First-principles data

Q: What does BLYP give for Cl substituting for O (next to 2 B) in YBO2Se [Cmc21] (1 in 12) (remark: doubtful: it includes the strain energy of another functional's geometry)?
A: The substitutional energy is 6.48 eV.

Q: What does optPBE-vdW give for a substitutional Pb impurity at the As site in tetragonal BaRh2GaAs [I4mm, #107] (1 of 5 replaced) (remark: doubtful: it includes the strain energy of another functional's geometry)?
A: The substitutional energy is 1.53 eV.

Q: What does r2SCAN give for a substitutional Cu impurity at the Cr site in tetragonal Hf2CrSi2 [P4/mbm, #127] (1 of 6 replaced)?
A: The substitutional energy is -0.15 eV.

Q: What does r2SCAN give for a substitutional K impurity at the Sr site (site 2 of 2) in pseudowollastonite-type SrSiO3 (1 of 6 replaced)?
A: The substitutional energy is 5.72 eV.